First-principles data

1. the product complex of the gas-phase ligand exchange WH3Cl2 + SiH4 → WH4Cl + SiH3Cl, doublet: ωB97X-D3(BJ) Si-Cl internuclear distance for the bond formed in going from reactants to products 2.07 angstrom, Si-Cl Mayer bond order (bond formed by the reaction) 1.10